Computed values

formula; space group; method; states at Fermi level with spin-orbit coupling [per eV per atom]
NpCoNi2O8; Cmmm; r2SCAN+U; 0.25